First-principles data

| Compound | Space group | Method | Magnetic moment [μB/atom] |
|---|---|---|---|
| C1 Ga1 V3 | Pm-3m, #221 | LDA (VWN) | 0.00 |